Calculated properties

| compound | symmetry | functional | calculated lowest direct bandgap [eV] |
|---|---|---|---|
| BaClI | P4/nmm | HSE06@PBE | 4.504 |